Simulation summary

- InHg₂AgS₄ (space group I4̄2m), (001) facet: r2SCAN meta-GGA VBM depth below vacuum 5.73 eV
- Li2MgHf2N4 (space group R-3m), (0001) surface: r2SCAN meta-GGA VBM depth below vacuum 2.24 eV
- CrVO4-type iron(III) vanadate, (011) facet: r2SCAN meta-GGA VBM depth below vacuum 7.59 eV
- YInO3 (space group Pnma), (121) surface: r2SCAN meta-GGA VBM depth below vacuum 6.28 eV